First-principles data

MnAgZn4 (P4/mmm) by r2SCAN → partial DOS of Mn 3d states at E_F per eV and Mn atom 0.72, partial DOS of Ag 4d states at E_F per eV and Ag atom 0.030, partial DOS of Zn 3d states at E_F per eV and Zn atom 0.008
Sc5CoGa2 (Pbam) by r2SCAN → partial DOS of Sc 3d states at E_F per eV and Sc atom 0.47, partial DOS of Co 3d states at E_F per eV and Co atom 0.16, partial DOS of Ga 4s states at E_F per eV and Ga atom 0.009, partial DOS of Ga 4p states at E_F per eV and Ga atom 0.28
Ir2Zn3 (C2/m) by r2SCAN → partial DOS of Ir 5d states at E_F per eV and Ir atom 0.64, partial DOS of Zn 3d states at E_F per eV and Zn atom 0.014
Zr5Al (Cm) by r2SCAN → partial DOS of Zr 4d states at E_F per eV and Zr atom 0.83, partial DOS of Al 3p states at E_F per eV and Al atom 0.26